Computed values

DFT (r2SCAN) predicts that HfTi3Al3 (space group P63/m) has a modulus of rigidity of 69.1 GPa, an elastic modulus of 174 GPa, a Poisson coefficient of 0.26, a density of 5.64 g/cm3, a bulk modulus −V(∂P/∂V) of 120 GPa and a universal anisotropy index A^U of 0.02.
DFT (r2SCAN) gives tetragonal Ag$_{2}$Mg$_{6}$La (space group P4/mmm, #123) a modulus of rigidity of 16.1 GPa, an elastic modulus of 43.4 GPa, a Poisson coefficient of 0.35, a density of 3.95 g/cm3, a bulk modulus −V(∂P/∂V) of 47.7 GPa and a universal anisotropy index A^U of 5.9.